Calculated properties

Task: estimate the rev-vdW-DF2 result for the band of the O-H stretch of OH bonded to Si (2 modes per cell) at the reacting site after the step Hf-O-H* + HfCl4 → Hf-O-HfCl3* + HCl (earlier: HfCl4 binds at O-H and loses Cl as HCl, then H2O replaces the grafted group's Cl with OH, releasing HCl (three times)) on α-cristobalite SiO2(101) with 4.9 single silanols per nm² (1.6 nm² cell) (remark: such values missed their lab check in r2SCAN+rVV10; the product may have lower forms).
Answer: harmonic wavenumber (intensity-weighted mean) 3653 cm-1